{"formula": "monoclinic ZrO2", "sg": "P21/c", "case": "Tc on Zr's site, net spin 3 μB at charge 0 and 2 μB at charge -1", "xc": "DD-r2SCAN", "remark": "such barriers missed their lab check, and real ones can be far lower", "Marcus activation energy for electron capture by the defect in charge state 0 [eV]": 0.19}
{"formula": "gas-phase dissociative ionization e⁻ + Rh(NMe2) → Rh + NMe2⁺ (rearranged) + 2 e⁻", "xc": "B2GP-PLYP-D3(BJ)//ωB97X-D3(BJ)", "remark": "not checked against measurements; a ground state's spin is unsure; an atom's spin-orbit lowering may be too small", "0 K thermochemical limit for the reaction [eV]": 7.93}
{"formula": "α-cristobalite SiO2(101) with 4.9 single silanols per nm²", "case": "reaction O-H* + Ti(OMe)4 → O-Ti(OMe)3* + MeOH (first ligand exchange), 1.63 nm² cell", "xc": "r2SCAN+rVV10", "newly formed Ti–O bond distance in the final state [Å]": 1.85}
{"formula": "c-silicon", "case": "chlorine interstitial (Cl_i), charge 0, spin 1/2, about C2 symmetry, nucleus: Si with 4 Si at 2.36 Å, 5.04 Å from the atom with the most spin, mean of 2 alike", "xc": "DD-PBE0 on HSE06 geometries", "remark": "the cell is far too small for this state; sensitive to the k-mesh", "N↑ − N↓ in the atom's Voronoi cell [electrons]": 0.004}
{"formula": "unsupported AlN(110) film (NaCl structure, Fm-3m, 10 cation layers)", "case": "double-sided adsorption, 2 HF per side per (2×2) cell of 46 Å²", "xc": "r2SCAN+rVV10", "remark": "not checked against measurements; sensitive to the arrangement of H; the k-mesh can miss a band edge", "ionization energy averaged over both surfaces [eV]": 5.01, "electron affinity χ (two-surface average) [eV]": 2.26, "calculated band gap Eg (counting any surface states) [eV]": 2.75}
{"formula": "hexagonal lanthanum oxide", "sg": "#164", "case": "cobalt dopant on a lanthanum site (CoLa), charge -1, spin 3/2, about C3v symmetry, nucleus: O with 1 Co at 2.08 Å and 4 La at 2.33 to 3.24 Å, 2.08 Å from the atom with the most spin", "xc": "r2SCAN on HSE06 geometries", "oxygen-17 quadrupole coupling constant (QCC) [MHz]": -2.78, "N↑ − N↓ in the atom's Voronoi cell [electrons]": 0.062}
{"formula": "oxygen vacancy (V_O) in amorphous indium gallium tin oxide with In:Ga:Sn = 4:1:1", "case": "site-averaged (4 sites), O site coordinated by 3 In + 1 Sn, EF = E_CBM, reference ½O2", "xc": "HSE06", "remark": "a learned potential made the glass; not checked against measurements", "charged-state formation energy (q = +2) [eV]": 2.39}
{"formula": "Rh(111)/Pca2_1-Hf0.5Zr0.5O2(111)/Rh(111) junction in short circuit", "case": "6 cation planes thick, ordered alloy, fcc Rh strained to fit the film, abrupt single-domain model, polarization counted from cubic fluorite, with 1 O added for each outermost cation at its top interface, polarized away from the top interface", "xc": "PBEsol with a finer k-mesh on r2SCAN+rVV10 geometries", "remark": "the same calculation in HSE06 missed its lab check", "n-type Schottky barrier with polarisation pointing away from the interface [eV]": 2.41, "n-type Schottky barrier with polarisation pointing towards the interface [eV]": 1.90, "hole barrier Φh at the interface with negative bound polarization charge [eV]": 1.54, "hole Schottky barrier height with polarization pointing toward the interface [eV]": 2.06}
{"formula": "decomposition of surface-bound RuOF4 to surface-bound RuOF3 and F on Ru(0001) with 9.8 coadsorbed O atoms per nm²", "case": "1.02 nm² surface supercell", "xc": "harmonic transition-state theory on RPBE//rev-vdW-DF2", "remark": "the layer rearranges into a higher form than its reference, and a lower one may exist; the barrier may be too high, as the path starts above the reactants' lowest state; the path may rise further; only an estimate, as no saddle converged; may be too fast, as any rise to the separated fragments isn't counted", "log10 of the forward rate constant in s⁻¹ at 200 °C": 5.1, "log10 of the forward rate constant in s⁻¹ at 300 °C": 6.4, "log10 of the forward rate constant in s⁻¹ at 400 °C": 7.4}
{"formula": "amorphous indium-gallium oxide (2:1 In:Ga)", "case": "O atom (bonded to 2 In and 1 Ga; to 3 In and 1 Ga without the defect; 2.71 Å from the defect) at an O vacancy holding one H (charge +1; as H on metal; the missing O was bonded to 2 In and 1 Ga; nearest metals In at 1.9 Å, Ga at 2.0 Å, In at 2.5 Å, In at 3.4 Å and In at 3.4 Å)", "xc": "HSE06 on r2SCAN geometries", "remark": "such values missed their lab check; a learned potential made the glass", "¹⁷O quadrupolar coupling constant C_Q [MHz]": 5.49}
{"formula": "amorphous 1:3:2 indium-gallium-zinc oxide", "case": "Ga atom (bonded to 5 O; 2.36 Å from the defect) at an O vacancy holding one H (charge +1; as H on metal; the missing O was bonded to 1 Ga and 3 Zn; nearest metals Zn at 1.9 Å, Zn at 1.9 Å, Ga at 2.4 Å, Zn at 3.0 Å and Ga at 3.4 Å)", "xc": "LAK on r2SCAN geometries", "remark": "such values missed their lab check; a learned potential made the glass", "NQCC C_Q for Ga-71 [MHz]": 28.0}
{"formula": "gas-phase ligand-exchange reaction B(CH2CH3)2(CH3) + Zn(C2H5)2 → B(CH2CH3)3 + Zn(C2H5)(CH3)", "xc": "ωB97M-V//ωB97X-D3(BJ)", "remark": "not checked against measurements", "reaction enthalpy ΔHr (298 K) [kJ mol⁻¹]": -12.7, "reaction free energy ΔG at 100 °C and 1 bar [kJ mol⁻¹]": -8.4, "reaction free energy ΔG at 200 °C and 1 bar [kJ mol⁻¹]": -7.3, "reaction free energy ΔG at 300 °C and 1 bar [kJ mol⁻¹]": -6.2, "reaction free energy ΔG at 400 °C and 1 bar [kJ mol⁻¹]": -5.2}
{"formula": "cubic yttrium oxide", "case": "zirconium-fluorine pair (ZrY–FO), lowest-energy configuration for each charge state", "xc": "DD-r2SCAN", "remark": "not checked against measurements", "(0/-) defect level above the top of the valence band [eV]": 6.04, "pressure coefficient of the energy separation from the VBM up to the (0/-1) level [meV/GPa]": 19, "pressure coefficient of EC − ε(0/-1) [meV/GPa]": 10}
{"formula": "amorphous Al2O3 slab bearing 7.2 OH per square nanometer of surface", "case": "band of the O-H stretch of hydrogen-bonded OH bonded to two Al (the higher in wavenumber of 2 such; one mode per cell) at the reacting site after the step O-H* + HfCl4 → O-HfCl3* + HCl, 1.1 nm² supercell", "xc": "r2SCAN+rVV10", "remark": "one small patch, and a learned potential made the glass; other bonds also changed, which the equation doesn't show; the product may have lower forms", "⟨d⟩ of the stretching bonds [Å]": 0.980, "longitudinal interatomic force constant (Cartesian IFC) of the bond [eV/Å²]": 41.1, "d(H···O) [Å]": 1.80}
{"formula": "triclinic Ge4SeS3", "sg": "#2", "case": "cadmium dopant on a germanium site (CdGe), atomically ordered alloy, substitution at the 2i Wyckoff site, 3 neighbouring S atoms, average site–S distance 2.44 Å", "xc": "DD-RSH-CAM", "remark": "a charge may not be stable; a further charge may be stable", "maximum stable charge state, q_max [e]": 0.00, "lowest charge state that is stable [e]": -2}
{"formula": "amorphous indium-gallium oxide (1:5 In:Ga)", "case": "O atom (neighbours Ga at 1.87 Å (which has 5 O), Ga at 1.97 Å (4 O), In at 2.03 Å (6 O); 3.56 Å from the defect) at an O vacancy (charge 0; the missing O was bonded to 4 Ga; nearest metals Ga at 1.9 Å, Ga at 1.9 Å, Ga at 2.4 Å, Ga at 2.8 Å and Ga at 3.1 Å)", "xc": "LAK ΔSCF on r2SCAN geometries", "remark": "not checked against measurements; a learned potential made the glass; includes a lasting rearrangement of the glass", "O 1s core-level binding energy shift relative to the O average in the defect-free film [eV]": -0.79}
{"formula": "a shorted capacitor of polar (Pca21) ZrO2 (111) between Re(0001) electrodes", "case": "6 cation planes thick, hcp Re strained to fit the film, abrupt single-domain model, polarization counted from cubic fluorite", "xc": "RPBE on r2SCAN+rVV10 geometries", "remark": "not checked against measurements", "internal electric field along the film normal (positive along the polarization) [MV/cm]": -1.3}
{"formula": "amorphous 5:1:6 indium-gallium-zinc oxide", "case": "O atom (bonded to 3 In and 1 Zn; 3.13 Å from the defect) at an O vacancy holding two H (charge +2; as one H on metal and a hydroxyl; the missing O was bonded to 2 In and 1 Ga; nearest metals Ga at 1.8 Å, In at 2.3 Å, In at 2.4 Å, Zn at 3.4 Å and Zn at 3.7 Å)", "xc": "HSE06 on r2SCAN geometries", "remark": "such values missed their lab check; a learned potential made the glass", "¹⁷O quadrupolar coupling constant C_Q [MHz]": -3.00}
{"formula": "Si–N bond-breaking reaction between H3PO4 and Si(NH2)3-NH2 (silicon nitride in the cluster approximation) under aqueous conditions", "case": "associative path, 1 extra explicit water, 1 M etchant", "xc": "DLPNO-CCSD(T)/CBS//B3LYP-D4 plus ωB97M-V/SMD solvation", "remark": "this method missed its lab check; the change with temperature is unreliable; ωB97M-V's Si-N barriers are far below those from measured etch rates", "decadic logarithm of the Eyring–Polanyi rate per bond in s⁻¹ at 80 °C with etchant at 1 mol dm⁻³": 7.1, "decadic logarithm of the Eyring–Polanyi rate per bond in s⁻¹ at 160 °C with etchant at 1 mol dm⁻³": 8.6}
{"formula": "4H-silicon carbide", "case": "ruthenium interstitial (Ru_i), 4H polytype, charge +1, spin 1/2, about Cs symmetry, nucleus: Si with 4 C at 1.78 to 2.02 Å and 1 Ru at 2.14 Å, 2.14 Å from the atom with the most spin", "xc": "HSE06", "N↑ − N↓ in the atom's Voronoi cell [electrons]": 0.033, "PAW-sphere s spin population of the atom [electrons]": 0.001, "l = 1 component of the spin population in the atom's PAW sphere [electrons]": 0.018, "atomic d spin population ρd (PAW sphere) [electrons]": -0.001}
{"formula": "amorphous In-Zn oxide (In:Zn = 1:3)", "case": "O atom (of those within 4 Å) whose 1s level changes most at an O vacancy holding one H (charge +1)", "xc": "r2SCAN ΔSCF", "remark": "not checked against measurements; a learned potential made the glass; some sites aren't minima in HSE06; some sites include a lasting rearrangement of the glass", "1σ spread of the O 1s core-level binding-energy shift over 21 sites [eV]": 0.31}
{"formula": "amorphous 2:1:1 indium-gallium-zinc oxide", "case": "O atom (neighbours In at 2.05 Å (which has 5 O), In at 2.09 Å (6 O), In at 2.19 Å (6 O); 2.94 Å from the defect) at an O vacancy (charge 0; the missing O was bonded to 1 In, 2 Ga and 1 Zn; nearest metals Ga at 1.6 Å, Ga at 1.6 Å, In at 2.2 Å, Zn at 2.4 Å and In at 3.7 Å)", "xc": "r2SCAN ΔSCF", "remark": "not checked against measurements; a learned potential made the glass", "O 1s core-level binding energy shift relative to the O average in the defect-free film [eV]": -0.11}
{"formula": "copper adatom on osmium (0001)", "xc": "r2SCAN+rVV10", "nearest-neighbor Os distance at the saddle point of the minimum-barrier hop [Å]": 2.44, "height above the topmost atom of the clean surface at the saddle point of the lowest-barrier hop [Å]": 1.99, "Bader charge at the transition state for the most favourable hop [e]": 0.16, "abs(ms) of the adatom from Hirshfeld partitioning, saddle point of the lowest-barrier hop [Bohr magnetons]": 0.00}
{"formula": "cubic sodium chloride", "sg": "#225", "case": "sheared along [11-2] on (111), cell otherwise free to relax", "xc": "HSE06 on r2SCAN geometries", "remark": "past the first instability in r2SCAN; on a coarse k-mesh that may miss the band edges", "bandgap at the r2SCAN peak stress [eV]": 5.37}
{"formula": "bare wurtzite ZnO(10-10)", "case": "ordered monolayer of the carboxylic acid C7H5F9O2 (R-COOH → RCOO* + H*, R = 1H,1H,2H,2H-perfluorohexyl, H* on a surface anion), 2.39 molecules per nm², 2 per cell", "xc": "optB88-vdW on rev-vdW-DF2 geometries", "remark": "this kind of calculation missed its lab check; such changes were mostly too negative", "work function change upon coating (vacuum level shift, no band bending) [eV]": 0.33}
{"formula": "pristine monoclinic HfO2(-111)", "case": "F atom (in F4W; bonded to W; F-W 1.84 Å) of the adsorbed product of the step WF5* → WF4* + F* (earlier: WF6 dissociates at its bond to F), 0.76 nm⁻² coverage", "xc": "HSE06 ΔSCF on r2SCAN+rVV10 geometries", "remark": "not checked against measurements; the product may have lower forms", "F 1s XPS chemical shift referenced to the F atom bonded to W in the free WF6 molecule [eV]": -2.36}
{"formula": "SnSSe monolayer (Se-Sn-S from the bottom) on PtSe2, the upper layer displaced by 7/12 of the long diagonal of the cell relative to AbC CaB stacking", "case": "sites lettered from the bottom, anions upper-case, strained to a shared lattice, AbC AbC at 1/3", "xc": "r2SCAN+rVV10", "remark": "not checked against measurements", "interlayer sliding energy measured from the AbC AbC registry [meV per unit cell]": 3.67, "vertical separation between the closest atomic planes of neighboring layers [Å]": 3.147, "potential step (top vacuum minus bottom vacuum) [mV]": -237.9}
{"formula": "a single Cr adatom at a B step (with a triangular microfacet) of Pt(111)", "xc": "transition-state theory on r2SCAN+rVV10 with PBEsol's prefactor", "remark": "this method missed its lab check on barriers; the slab's magnetism may be an artefact; the prefactor is assumed, and may be tenfold off", "push-out rate per path for descending the step at 25 °C [s⁻¹]": 11000, "push-out rate per path for descending the step at 100 °C [s⁻¹]": 520000, "push-out rate per path for descending the step at 250 °C [s⁻¹]": 4.4e+07, "push-out rate per path for descending the step at 400 °C [s⁻¹]": 5.2e+08}
{"formula": "cubic gallium arsenide", "case": "vacancy-silicon pair (VAs–SiAs), spin-polarized, total moment 0 μB at charge state +2 and 1 μB at charge state +1", "xc": "HISS", "remark": "one charge is never the lowest (negative U); other motions may carry the capture; such barriers missed their lab check, and real ones can be far lower", "Marcus activation energy for electron capture by the defect in charge state +2 [eV]": 0.20}
{"formula": "β-Ga2O3", "sg": "C2/m", "case": "Li on Ga's site, charge 0, spin 1, on the Ga site with 4 O at a mean 1.84 Å, about C1 symmetry, nucleus: O with 3 Ga at 1.85 to 2.00 Å, 4.93 Å from the atom with the most spin", "xc": "r2SCAN on HSE06 geometries", "remark": "in a test radical the isotropic part was over 25% off the all-electron value", "a_iso(¹⁷O) [MHz]": -18.4, "anisotropic ¹⁷O hyperfine coupling constant b (A∥ = a + 2b) [MHz]": -13.4}
{"formula": "N_O point defect close to the interface of amorphous Al2O3 on amorphous In3GaZn2O8", "case": "d = 2.4 Å from interface 1 into a-In3GaZn2O8, first shell 2 Ga / 1 Zn", "xc": "HSE06", "remark": "one site in one model; includes a wider rearrangement of the stack; not converged with the cell's size; its depth differs with its charge; this method missed its lab check", "spacing of the (q/q−1) and (q+1/q) charge transition levels, U_eff = ε(q/q−1) − ε(q+1/q), at q = +4 [eV]": -0.06}
{"formula": "bare TiO2 anatase (101) surface", "case": "F atom (bonded to Mo; F-Mo 1.84 Å; one of 2 alike) of intact adsorbed MoF6, 0.86 nm⁻² coverage", "xc": "r2SCAN on r2SCAN+rVV10 geometries", "remark": "at best metastable, as a reacted form is lower", "ground-state Bader charge of F [e]": -0.51, "Bader charge on F in the core-hole state, including the charge of the hole [e]": 0.07, "Bader electron gain ΔN of the adsorbate in response to core ionization (overestimates the transferred charge)": 0.34}